DFT results

ZnO (P63mc), wurtzite structure, in tension along [10-11], other stresses relaxed; DFT (PBEsol); tensile Cauchy stress σ at a strain of 15% 18.2 GPa; tensile Cauchy stress σ at a strain of 17.5% 20.7 GPa; tensile Cauchy stress σ at a strain of 19.3% 21.7 GPa; tensile Cauchy stress σ at a strain of 20% 21.5 GPa
step Mo((CH3)3CN)2(N(CH3)2)2* ⟶ Mo(CH3C(CH2)(CH3)N)((CH3)3CN)(N(CH3)2)2* + H* over Mo(110) bearing 4.6 × 10¹⁴ CO cm⁻², 1.75 nm² surface supercell; harmonic transition-state theory on optB88-vdW//rev-vdW-DF2 (remark: the same calculation in rev-vdW-DF2 missed its lab check on clean surfaces' barriers; may be too fast, as any rise to the separated fragments isn't counted); log10(kf/s⁻¹) at 200 °C 5.6; log10(kf/s⁻¹) at 300 °C 6.9; log10(kf/s⁻¹) at 400 °C 7.8
(OH + H)/Si0.5Ge0.5(100) (Si–OH and Ge–H on each dimer, alternate sides of the row), F atom (in F5W; bonded to W; accepting an H bond from O; one of 5 alike) of the adsorbed product of the step O-H* + WF6 → O-WF5* + HF, adsorption density 0.82 nm⁻²; HSE06 ΔSCF on r2SCAN+rVV10 geometries (remark: its lab check passed, but had no case like this; one random arrangement of the alloy; the product may have lower forms; less sure, as electrons probably drifted into a level that the hole pulls down); EB(F 1s) (adsorbate-free surface E_vac = 0, calibrated to one experimental line) 689.97 eV
2H-AlN, Sb dopant on a N site, overall spin moment 0 μB when the defect charge is +6, 1 μB when it is +5; DD-r2SCAN (remark: one charge is never the lowest (negative U); an unsure charge correction; such values missed their lab check); PL FWHM (0 K, electron capture, initial charge +6) 0.54 eV
Ge diffusion along the Σ11 (113)[1-10] symmetric tilt grain boundary in fcc Rh; r2SCAN meta-GGA (remark: this method missed its lab check); E_segr vs the solute in its ground-state site in bulk Rh (<0 = bound) -0.30 eV
near-interface Ga vacancy, HfO2 on (0001) GaN, 1.6 Å deep in GaN from interface 2, the N-polar (000-1) face of GaN in contact with HfO2, 4-fold N coordinated; HSE06 hybrid DFT (remark: one site in one model; the defect moves or rebonds away from this site; includes a wider rearrangement of the stack; not converged with the cell's size; this method missed its lab check); Hubbard U of the defect level, U_eff, with q = +3 as the middle charge state -0.37 eV
the aqueous oxidation of the Ge-H bond of Ge(GeH3)3-H (a cluster model of germanium) by H2O2 with HCl, 3 further explicit waters, etchant at 1 mol/L, its parts already together, one-step oxidation; PBE0-D3(BJ)/SMD//B3LYP-D4 (remark: this method missed its lab check; the change with temperature is unreliable; ωB97M-V's barriers for Ge and SiGe are far above those from measured etch rates); per-bond log10 TST rate (rate in s⁻¹) for 1 M preassociated etchant at T = 80 °C -3.7
the gas-phase dissociation Sb(NHMe)3 → Sb(NHMe)2 + NHMe; ωB97M-V//ωB97X-D3(BJ) (remark: not checked against measurements); bond strength (BDE, 0 K) 2.60 eV